Computed values

formula; symmetry; functional; softest optical mode frequency at q = 0 (negative if unstable) [cm^-1]
Cd4SnS3Se2; Imm2; PET-OMAD-S (machine-learned potential); 43.82